First-principles data

Q: What does r2SCAN give for Sr$_{2}$GeF$_{8}$ (C2/m, no. 12)?
A: The absolute value of eQV_zz/h at the germanium nucleus is 29.0 MHz and the highest Ge NQR frequency is 4.81 MHz.

Task: estimate the r2SCAN result for Sn$_{2}$PdNiBa (I-4m2, no. 119).
Answer: absolute value of eQV_zz/h at the palladium nucleus 53.7 MHz, highest Pd NQR frequency 16.1 MHz, Sn-site V$_{zz}$ 13.2 ×10²¹ V/m² and quadrupole asymmetry parameter for tin 0.20

Q: What does r2SCAN give for Mn$_{2}$Zr$_{3}$Mg (P4/mmm, no. 123)?
A: The absolute value of eQV_zz/h at the manganese nucleus is 16.9 MHz and the highest Mn NQR frequency is 5.08 MHz.

Q: What does r2SCAN+rVV10 give for C$_{15}$H$_{10}$BrFO$_{2}$S (P-1, no. 2)?
A: The absolute value of eQV_zz/h at the bromine nucleus is 551 MHz, the highest Br NQR frequency is 276 MHz, the F-site V$_{zz}$ is 27.1 ×10²¹ V/m² and the quadrupole asymmetry parameter for fluorine is 0.17.